DFT results

formula, space group, theory, remark, mixing energy relative to TaNb3B4 and TaNb3C4 in the Cm structure [meV/atom]
monoclinic B2 C2 Nb3 Ta1, "Cm, monoclinic", N12, doubtful: the cell and its end members may not have kept one structure, 345.3